## monoclinic CdO8W2Zn (P2, No. 3), -0.8% uniaxial deformation along [100]
SevenNet-l3i5 (machine-learned potential) results
energy relative to the unstrained cell: 0.289 meV/atom
uniaxial stress, positive in tension: -0.915 GPa

## zirconium disulfide (ZrS2), two-dimensional (2D) nanosheet, +4.8% in-plane uniaxial strain perpendicular to the shortest lattice vector
revPBE results
energy relative to the unstrained cell: 18.91 meV/atom
uniaxial stress, positive in tension: 3.082 N/m

## trigonal Cd2MgTe3 (P3m1, No. 156), biaxially strained by +1% in the (0001) plane
DFT (PBEsol) results
energy relative to the unstrained cell: 1.311 meV/atom
mean in-plane stress, positive in tension: 0.682 GPa

## orthorhombic AuCd2CuPb2 (F222, No. 22), +3% uniaxial deformation along [001]
PET-OMAD-S (machine-learned potential) results
energy relative to the unstrained cell: 2.216 meV/atom
uniaxial stress, positive in tension: 1.163 GPa

## Ge4SSe3 (Pm), +1% uniaxial strain along [001]
DFT-LDA results
energy relative to the unstrained cell: 0.438 meV/atom
uniaxial stress, positive in tension: 0.654 GPa

## trigonal MgO5Zn4 (P3m1, No. 156), +1% equibiaxial strain in (0001), other strain components zero
MACE-MPA-0 (machine-learned potential) results
energy relative to the unstrained cell: 2.251 meV/atom
mean in-plane stress, positive in tension: 2.841 GPa

## rhombohedral BaHgO2 (R-3m, No. 166), +1.6% uniaxial deformation along [1-100]
DFT (PBE) results
energy relative to the unstrained cell: 0.719 meV/atom
uniaxial stress, positive in tension: 0.672 GPa

## TiCoNiSi6 (P3m1), +2% uniaxial strain along [1-100]
AM05 results
energy relative to the unstrained cell: 2.233 meV/atom
uniaxial stress, positive in tension: 2.858 GPa

## monoclinic GeSb2SeTe3 (Cm, No. 8), -3% equibiaxial strain in (010), other strain components zero
rev-vdW-DF2 results
energy relative to the unstrained cell: 16.10 meV/atom
mean in-plane stress, positive in tension: -3.144 GPa

## orthorhombic C3N4Nb5V2 (Imm2, No. 44), biaxially strained by -1.2% in the (001) plane
PET-OMAD-S (machine-learned potential) results
energy relative to the unstrained cell: 4.885 meV/atom
mean in-plane stress, positive in tension: -6.392 GPa

## β-quartz silica, +1.6% equibiaxial strain in (11-20), other strain components zero
DFT (PBE) results
energy relative to the unstrained cell: 6.363 meV/atom
mean in-plane stress, positive in tension: 4.765 GPa

## Ta2O5 (Cmmm), +0.5% biaxial strain in the (100) plane
PET-MAD-S 1.6+D3(BJ) (machine-learned potential) results
energy relative to the unstrained cell: 1.057 meV/atom
mean in-plane stress, positive in tension: 2.413 GPa

## monoclinic GaIn3N4 (Pm, No. 6), biaxially strained by -1% in the (001) plane
DFT (PBE) results
energy relative to the unstrained cell: 2.179 meV/atom
mean in-plane stress, positive in tension: -2.345 GPa

## CoAsP (P21), -1.2% biaxial strain in the (001) plane
DFT (PBE) results
energy relative to the unstrained cell: 4.619 meV/atom

## hexagonal AlC4SiTi6 (P-6m2, No. 187), -2.25% equibiaxial strain in (0001), other strain components zero
MACE-MPA-0 (machine-learned potential) results
energy relative to the unstrained cell: 20.18 meV/atom
mean in-plane stress, positive in tension: -12.30 GPa

## rhombohedral GeN4Si2 (R3m, No. 160), -1.2% uniaxial deformation along [1-100]
CHGNet 0.3.0 (machine-learned potential) results
energy relative to the unstrained cell: 1.353 meV/atom
uniaxial stress, positive in tension: -3.897 GPa

## trigonal Ge2SnTe3 (P-3m1, No. 164), biaxially strained by +2% in the (0001) plane
PET-OMat-S (machine-learned potential) results
energy relative to the unstrained cell: 3.541 meV/atom
mean in-plane stress, positive in tension: 0.986 GPa

## rhombohedral As2MgSn (R3m, No. 160), -3% uniaxial deformation along [0001]
DFT (PBEsol) results
energy relative to the unstrained cell: 4.367 meV/atom
uniaxial stress, positive in tension: -1.655 GPa

## HfGeSi4N8 (R3m), -3% biaxial strain in the (10-10) plane
PET-OMAD-S (machine-learned potential) results
energy relative to the unstrained cell: 31.55 meV/atom
mean in-plane stress, positive in tension: -18.67 GPa

## orthorhombic LaTiO3 (Pnma), +0.75% biaxial strain in the (001) plane
PET-OMat-S (machine-learned potential) results
energy relative to the unstrained cell: 0.990 meV/atom
mean in-plane stress, positive in tension: 1.686 GPa

## trigonal GaInSb2 (P3m1, No. 156), +4.5% shear, axes [11-20] and [1-100]
r2SCAN meta-GGA results
energy relative to the unstrained cell: 5.130 meV/atom
shear stress: 1.174 GPa

## monoclinic Cd2HgMgTe4 (Cm, No. 8), +1.2% uniaxial deformation along [001]
MACE-MPA-0 (machine-learned potential) results
energy relative to the unstrained cell: 0.586 meV/atom
uniaxial stress, positive in tension: 0.436 GPa

## orthorhombic AsGa2P (Pmc21, No. 26), +2.4% uniaxial deformation along [010]
DFT (PBE) results
energy relative to the unstrained cell: 4.389 meV/atom
uniaxial stress, positive in tension: 2.776 GPa

## trigonal Ge3Si2Sn (P3m1, No. 156), biaxially strained by -1.6% in the (11-20) plane
PET-OMat-S (machine-learned potential) results
energy relative to the unstrained cell: 5.226 meV/atom
mean in-plane stress, positive in tension: -2.146 GPa